Calculated properties

LaLuTa2O8 (space group #3) was studied in DFT-PBEsol, where its mean Lu–neighbor distance (8 nearest neighbors) equals 2.371 Å and its mean La–neighbor distance (8 nearest neighbors) equals 2.458 Å.